{"compound": "non-crystalline Si71H29 (mass density 2.253 g cm⁻³)", "method": "r2SCAN+rVV10", "remark": "a learned potential made the glass", "elastic modulus (E) [GPa]": 91.0, "average atomic coordination": 4.00, "bond length averaged over all bonds [Å]": 2.325, "ΔEf [eV/atom]": 0.240, "hydrostatic pressure P [GPa]": 5.1}
{"compound": "non-crystalline Ge30Te55Se15", "method": "r2SCAN+rVV10", "remark": "a learned potential made the glass", "density [g/cm³]": 5.177, "elastic modulus (E) [GPa]": 19.8, "average atomic coordination": 2.66, "bond length averaged over all bonds [Å]": 2.611, "ΔEf [eV/atom]": 0.00217}
{"compound": "non-crystalline 37Y2O3·46.6HfO2·16.4TiO2", "method": "r2SCAN+rVV10", "remark": "a learned potential made the glass", "density [g/cm³]": 6.526, "elastic modulus (E) [GPa]": 128, "average cation coordination number": 6.30, "bond length averaged over all bonds [Å]": 2.198, "ΔEf [eV/atom]": -3.77}
{"compound": "amorphous Bi50Pb50 oxide", "method": "r2SCAN with HSE06's shift", "remark": "a learned potential made the glass", "calculated Tauc gap energy ET [eV]": 2.85, "n (λ = 633 nm)": 2.334}
{"compound": "non-crystalline Si0.77Ca0.23O0.674N0.73", "method": "r2SCAN with HSE06's shift", "remark": "a learned potential made the glass", "calculated Tauc gap energy ET [eV]": 4.93, "n (λ = 633 nm)": 1.817}
{"compound": "non-crystalline Hf0.91Si0.09O1.405N0.396", "method": "r2SCAN+rVV10", "remark": "a learned potential made the glass", "density [g/cm³]": 9.122, "elastic modulus (E) [GPa]": 147, "average cation coordination number": 6.03, "bond length averaged over all bonds [Å]": 2.097, "ΔEf [eV/atom]": -3.17}
{"compound": "amorphous Hf81Ta12Al7 oxide", "method": "r2SCAN", "remark": "a learned potential made the glass", "static dielectric constant": 18.5}
{"compound": "amorphous Nb38La27Ge23Ti12 oxide", "method": "r2SCAN+rVV10", "remark": "a learned potential made the glass", "density [g/cm³]": 4.865, "elastic modulus (E) [GPa]": 70.8, "average cation coordination number": 5.87, "bond length averaged over all bonds [Å]": 2.129, "ΔEf [eV/atom]": -2.92}
{"compound": "a-Mo50Al29Ni21", "method": "r2SCAN", "remark": "a learned potential made the glass", "density [g/cm³]": 7.831, "average atomic coordination": 12.4, "bond length averaged over all bonds [Å]": 2.749, "ΔEf [eV/atom]": -0.0319}
{"compound": "non-crystalline Ge9Sb30Se61", "method": "r2SCAN with HSE06's shift", "remark": "a learned potential made the glass; this method failed a lab check: Tauc gap, between like materials", "calculated Tauc gap energy ET [eV]": 1.52}
{"compound": "non-crystalline 25.8Al2O3·25.8B2O3·48.5SiO2", "method": "r2SCAN with HSE06's shift", "remark": "a learned potential made the glass", "calculated Tauc gap energy ET [eV]": 6.91, "n (λ = 633 nm)": 1.517}
{"compound": "amorphous Zr32Si17Te51 oxide", "method": "r2SCAN+rVV10", "remark": "a learned potential made the glass", "density [g/cm³]": 4.865, "elastic modulus (E) [GPa]": 57.6, "average cation coordination number": 4.70, "bond length averaged over all bonds [Å]": 1.976, "ΔEf [eV/atom]": -2.22}
{"compound": "amorphous Si58La16Ti15B11 oxide", "method": "r2SCAN+rVV10", "remark": "a learned potential made the glass", "density [g/cm³]": 3.189, "elastic modulus (E) [GPa]": 64.8, "average cation coordination number": 4.54, "bond length averaged over all bonds [Å]": 1.883, "ΔEf [eV/atom]": -3.10}
{"compound": "a-Ni42Co20Al14P24", "method": "r2SCAN", "remark": "a learned potential made the glass", "density [g/cm³]": 6.984, "average atomic coordination": 11.4, "bond length averaged over all bonds [Å]": 2.487, "ΔEf [eV/atom]": -0.389}
{"compound": "non-crystalline Si0.79Ba0.21O0.488N0.868", "method": "r2SCAN with HSE06's shift", "remark": "a learned potential made the glass", "calculated Tauc gap energy ET [eV]": 4.37, "n (λ = 633 nm)": 1.871}
{"compound": "non-crystalline Ge16As26Se58", "method": "r2SCAN", "remark": "a learned potential made the glass", "static dielectric constant": 10.3}
{"compound": "non-crystalline 87ZnO·13Al2O3", "method": "r2SCAN with HSE06's shift", "remark": "a learned potential made the glass", "n (λ = 633 nm)": 1.909}
{"compound": "non-crystalline 42.6Ta2O5·21.3Ga2O3·36.1ZnO", "method": "r2SCAN+rVV10", "remark": "a learned potential made the glass", "density [g/cm³]": 6.929, "elastic modulus (E) [GPa]": 100, "average cation coordination number": 5.11, "bond length averaged over all bonds [Å]": 1.954, "ΔEf [eV/atom]": -2.58}
{"compound": "amorphous Si91Al9 oxide", "method": "r2SCAN+rVV10", "remark": "a learned potential made the glass", "density [g/cm³]": 2.260, "elastic modulus (E) [GPa]": 71.5, "average cation coordination number": 4.00, "bond length averaged over all bonds [Å]": 1.630, "ΔEf [eV/atom]": -2.98}
{"compound": "amorphous Sr42Al32Hf26 oxynitride with 23% N", "method": "r2SCAN with HSE06's shift", "remark": "a learned potential made the glass", "calculated Tauc gap energy ET [eV]": 3.82, "n (λ = 633 nm)": 1.936}
{"compound": "non-crystalline Si0.4Al0.31Hf0.29O0.942N0.602", "method": "r2SCAN with HSE06's shift", "remark": "a learned potential made the glass", "calculated Tauc gap energy ET [eV]": 4.30, "n (λ = 633 nm)": 1.975}
{"compound": "amorphous Si63Li25Na12 oxide", "method": "r2SCAN+rVV10", "remark": "a learned potential made the glass", "density [g/cm³]": 2.305, "elastic modulus (E) [GPa]": 63.5, "average cation coordination number": 4.06, "bond length averaged over all bonds [Å]": 1.825, "ΔEf [eV/atom]": -2.82}
{"compound": "non-crystalline 41ZnO·30MgO·19GeO2·10SnO2", "method": "r2SCAN+rVV10", "remark": "a learned potential made the glass", "density [g/cm³]": 4.826, "elastic modulus (E) [GPa]": 105, "average cation coordination number": 4.64, "bond length averaged over all bonds [Å]": 1.977, "ΔEf [eV/atom]": -2.01}
{"compound": "non-crystalline Sb49Te32S19", "method": "r2SCAN", "remark": "a learned potential made the glass", "static dielectric constant": 49.8}
{"compound": "non-crystalline 28.2B2O3·30.8GeO2·26.9CaO·14.1SiO2", "method": "r2SCAN with HSE06's shift", "remark": "a learned potential made the glass", "calculated Tauc gap energy ET [eV]": 5.41, "n (λ = 633 nm)": 1.617}
{"compound": "non-crystalline 72.4In2O3·27.6ZnO", "method": "r2SCAN+rVV10", "remark": "a learned potential made the glass", "density [g/cm³]": 6.668, "elastic modulus (E) [GPa]": 102, "average cation coordination number": 5.32, "bond length averaged over all bonds [Å]": 2.135, "ΔEf [eV/atom]": -1.73}
{"compound": "non-crystalline 77.3HfO2·15.3Nb2O5·7.4Ta2O5", "method": "r2SCAN+rVV10", "remark": "a learned potential made the glass", "density [g/cm³]": 7.947, "elastic modulus (E) [GPa]": 122, "average cation coordination number": 6.24, "bond length averaged over all bonds [Å]": 2.065, "ΔEf [eV/atom]": -3.39}
{"compound": "non-crystalline Si48As20Se32", "method": "r2SCAN+rVV10", "remark": "a learned potential made the glass", "density [g/cm³]": 3.410, "elastic modulus (E) [GPa]": 39.4, "average atomic coordination": 3.17, "bond length averaged over all bonds [Å]": 2.354, "ΔEf [eV/atom]": -0.123}
{"compound": "amorphous Sn52Ga28In20 oxide", "method": "r2SCAN with HSE06's shift", "remark": "a learned potential made the glass", "n (λ = 633 nm)": 2.050}
{"compound": "non-crystalline 37.6La2O3·22.4Al2O3·40HfO2", "method": "r2SCAN+rVV10", "remark": "a learned potential made the glass", "density [g/cm³]": 6.306, "elastic modulus (E) [GPa]": 99.0, "average cation coordination number": 5.97, "bond length averaged over all bonds [Å]": 2.257, "ΔEf [eV/atom]": -3.62}
{"compound": "non-crystalline 70.9Al2O3·17.1HfO2·12SiO2", "method": "r2SCAN with HSE06's shift", "remark": "a learned potential made the glass", "calculated Tauc gap energy ET [eV]": 5.95, "n (λ = 633 nm)": 1.714}
{"compound": "non-crystalline Ge24Sb42Se34", "method": "r2SCAN with HSE06's shift", "remark": "a learned potential made the glass; this method failed a lab check: Tauc gap, between like materials", "calculated Tauc gap energy ET [eV]": 0.507}